Calculated properties

Cd5MgS3Se3 (P3m1, #156) | PET-MAD-S 1.6+D3(BJ) (machine-learned potential) (remark: without LO-TO splitting) | highest-frequency Γ mode without LO–TO splitting 332 cm-1
Nb2Ni (I4/mcm), +2.4% biaxial strain in the (100) plane | MACE-MPA-0 (machine-learned potential) (remark: without LO-TO splitting) | highest-frequency Γ mode without LO–TO splitting 231 cm-1